DFT results

## NiRh2F12 in P-1
r²SCAN+U+rVV10 results
m*e (∥ layers): 32 m₀
electron density-of-states effective mass: 25 m₀
effective density of states in the conduction band at 300 K: 3.1e+21 per cm³
separation between the lowest conduction band and the next one of the same spin: 0.00 eV
effective mass (holes): 31 m₀
hole eff. mass (in-plane): 27 m₀

## Mn3Ga2Cl8 in C2/m
r²SCAN+U+rVV10 results
m*e (∥ layers): 6.5 m₀
electron density-of-states effective mass: 5.2 m₀
effective density of states in the conduction band at 300 K: 3e+20 per cm³
separation between the lowest conduction band and the next one of the same spin: 0.01 eV
effective mass (holes): 2.9 m₀
hole eff. mass (in-plane): 3.4 m₀

## La₄AuO₄I₃ in Amm2
r²SCAN+rVV10 results
m*e (∥ layers): 0.75 m₀
electron density-of-states effective mass: 0.90 m₀
effective density of states in the conduction band at 300 K: 2.1e+19 per cm³
energy separation to the next conduction band: 0.58 eV
effective mass (holes): 3.6 m₀
hole eff. mass (in-plane): 3.5 m₀

## CoPdCl₄ in C2/c
r²SCAN+U+rVV10 results
m*e (∥ layers): 1.6 m₀
electron density-of-states effective mass: 4.3 m₀
effective density of states in the conduction band at 300 K: 2.2e+20 per cm³
separation between the lowest conduction band and the next one of the same spin: 0.03 eV
effective mass (holes): 9.5 m₀
hole eff. mass (in-plane): 6.8 m₀

## C₁₂H₉GdN₂O₈ in Cc
r²SCAN+rVV10 results
m*e (∥ layers): 2.9 m₀
electron density-of-states effective mass: 4.9 m₀
effective density of states in the conduction band at 300 K: 2.8e+20 per cm³
separation between the lowest conduction band and the next one of the same spin: 0.11 eV
energy separation to the opposite-spin conduction band minimum: 0.01 eV
effective mass (holes): 6.3 m₀

## CuHPO₃·2H₂O in P2₁/c
r²SCAN+rVV10 results
m*e (∥ layers): 15 m₀
electron density-of-states effective mass: 20 m₀
effective density of states in the conduction band at 300 K: 2.2e+21 per cm³
separation between the lowest conduction band and the next one of the same spin: 0.00 eV
effective mass (holes): 21 m₀
hole eff. mass (in-plane): 20 m₀

## TlAuH₂F₈ in P1̄
r²SCAN+rVV10 results
m*e (∥ layers): 0.68 m₀
electron density-of-states effective mass: 0.68 m₀
effective density of states in the conduction band at 300 K: 1.4e+19 per cm³
energy separation to the next conduction band: 1.41 eV
effective mass (holes): 2.0 m₀
hole eff. mass (in-plane): 1.6 m₀

## Mg₅GeBr₁₂ in C2/m
r²SCAN+rVV10 results
m*e (∥ layers): 0.53 m₀
electron density-of-states effective mass: 1.0 m₀
effective density of states in the conduction band at 300 K: 2.6e+19 per cm³
energy separation to the next conduction band: 0.45 eV
effective mass (holes): 2.9 m₀
hole eff. mass (in-plane): 2.1 m₀

## YSCl in Pmmn
r²SCAN+rVV10 results
m*e (∥ layers): 0.95 m₀
electron density-of-states effective mass: 1.4 m₀
effective density of states in the conduction band at 300 K: 4.3e+19 per cm³
energy separation to the next conduction band: 0.04 eV
effective mass (holes): 0.62 m₀
hole eff. mass (in-plane): 0.41 m₀

## Sr2Sn(Se4)(OH)6·6H2O in P-1
r²SCAN+rVV10 results
m*e (∥ layers): 0.34 m₀
electron density-of-states effective mass: 1.5 m₀
effective density of states in the conduction band at 300 K: 4.8e+19 per cm³
energy separation to the next conduction band: 1.06 eV
effective mass (holes): 2.6 m₀
hole eff. mass (in-plane): 1.7 m₀

## GaUBr₆ in C2/m
r²SCAN+rVV10 results
m*e (∥ layers): 3.7 m₀
electron density-of-states effective mass: 8.4 m₀
effective density of states in the conduction band at 300 K: 6.1e+20 per cm³
separation between the lowest conduction band and the next one of the same spin: 0.03 eV
effective mass (holes): 1.5 m₀
hole eff. mass (in-plane): 1.0 m₀

## LaGd3O4Br4 in Amm2
r²SCAN+rVV10 results
m*e (∥ layers): 5.8 m₀
electron density-of-states effective mass: 4.5 m₀
effective density of states in the conduction band at 300 K: 2.4e+20 per cm³
separation between the lowest conduction band and the next one of the same spin: 0.02 eV
effective mass (holes): 2.4 m₀
hole eff. mass (in-plane): 2.6 m₀